Compound & Symmetry & System & Theory & Result & experimental value \\
\hline
Ba3AlN3 & P21/c & temperature: 300 & Boltzmann equation in r2SCAN & κ$_l$,avg (300 K, phonon BTE, r2SCAN) 1.73 W/m·K; lattice thermal conductivity along the least conductive direction at room temperature (BTE, r2SCAN) 1.36 W/m·K; ratio of maximum to minimum directional lattice thermal conductivity at room temperature from the Boltzmann transport equation with the r2SCAN functional 1.48; average phonon linewidth-to-frequency ratio at room temperature from the Boltzmann transport equation with r2SCAN 2.72 %; Wigner coherence term as a fraction of the total lattice thermal conductivity at room temperature (r2SCAN, Boltzmann transport) 19.67 % & - \\
MgGaAlSiN$_4$ & I-4, No. 82 & - & r2SCAN+rVV10 & G 115 GPa; modulus of elasticity 290 GPa & - \\
RuOCl$_4$ & I4, No. 79 & - & HSE06+D3 & average volume per atom 23.9 Å3/atom & - \\
arsenic (As) & Cmce, No. 64 & - & r2SCAN+D4 & ρ$_{calc}$ 5.25 g/cm3; formation energy with respect to competing phases -4 meV atom⁻¹ & density = 5.577 g/cm³ (arsenolamprite, calculated from X-ray cell) \\
GaRhSe3 & R3m & - & DD-r2SCANH with spin-orbit coupling & theoretical E$_{gap}$ 1.15 eV & - \\
LaMg2Bi2 & P-3m1 & - & r2SCAN+rVV10 & ρ$_{calc}$ 6.60 g/cm3; formation energy with respect to competing phases 43 meV atom⁻¹; cohesion energy 3.23 eV/atom; DOS at E$_F$ 0.50 per eV per atom & - \\
Ba3PtS2 & I4/mmm & - & r2SCAN & formation enthalpy -1.87 eV/atom & - \\
aluminum chromium molybdenum oxide Al$_2$CrMoO$_6$ & P-3m1, No. 164 & temperature: 300, grain: 20 & Boltzmann equation in PET-OMat, on a structure that the potential relaxed and DFT didn't & orientationally averaged lattice thermal conductivity κ$_{lat}$ with grain-boundary scattering (d = 20 nm, T = 300 K, ML potential, BTE) 11.18 W/m·K & - \\